DFT results

Compound, Symmetry, System, Functional, Energy of substitution [eV]
In3GaSe3S, P3m1, "Si substituting for In (site 2 of 3), 1 in 12", PET-OMat-S+D3(BJ) (machine-learned potential), 0.95